Simulation summary

MoSi₂O₆ (#15), neutral Cu in an interstitial position (Cuᵢ), relative to the pure elements, supercell of 36 atoms; LDA (remark: doubtful: it includes the strain energy of another functional's geometry); defect formation energy: 1.05 eV
Y10Ga3Sb3 (P-62m), neutral H interstitial, 32-atom cell, from the pure elements; HSE06 (remark: doubtful: it includes the strain energy of another functional's geometry); defect formation energy: -0.79 eV
SnGe₇Se₇Te (#25), neutral Sn-on-Ge antisite (SnGe) (site 4 of 5), relative to the pure elements, supercell of 32 atoms; revTPSS (remark: doubtful: it includes the strain energy of another functional's geometry); defect formation energy: -0.23 eV
Cd₂Zn₄S₃Se₃ (#6), neutral S-site vacancy (VS) (site 2 of 3), relative to the pure elements, supercell of 24 atoms; SevenNet-l3i5 (machine-learned potential); defect formation energy: 3.13 eV
Pt5SSe8Te (P3m1), neutral Pt vacancy (site 1 of 5), 45-atom cell, from the pure elements; optB88-vdW (remark: doubtful: it includes the strain energy of another functional's geometry); defect formation energy: 2.36 eV
SrPt3Ga2 (P6/mmm), neutral H interstitial, 36-atom cell, from the pure elements; r2SCAN+SOC (remark: doubtful: it includes the strain energy of another functional's geometry); defect formation energy: 0.32 eV
ScIn₅N₆ (#156), neutral In-site vacancy (VIn) (site 5 of 5), relative to the pure elements, supercell of 36 atoms; MACE-MPA-0 (machine-learned potential); defect formation energy: 4.30 eV
TiPt₆In (#123), neutral In-site vacancy (VIn), relative to the pure elements, supercell of 32 atoms; MACE-MPA-0 (machine-learned potential); defect formation energy: 2.27 eV
In₄GaAlN₆ (#143), neutral N-site vacancy (VN) (next to 1 Al and 3 In), relative to the pure elements, supercell of 36 atoms; LDA (remark: doubtful: it includes the strain energy of another functional's geometry); defect formation energy: 2.47 eV
CaPb₂Te₃ (#164), neutral Ca-site vacancy (VCa), relative to the pure elements, supercell of 24 atoms; HSE06 (remark: doubtful: it includes the strain energy of another functional's geometry); defect formation energy: 5.23 eV
Ca₃Pd₇Ag₂ (#12), neutral Ca-site vacancy (VCa) (16-fold site), relative to the pure elements, supercell of 36 atoms; AM05 (remark: doubtful: it includes the strain energy of another functional's geometry); defect formation energy: 3.59 eV
HfNb₅C₄ (#2), neutral C-site vacancy (VC) (next to 2 Hf and 4 Nb), relative to the pure elements, supercell of 30 atoms; r2SCAN+SOC (remark: doubtful: it includes the strain energy of another functional's geometry); defect formation energy: 1.95 eV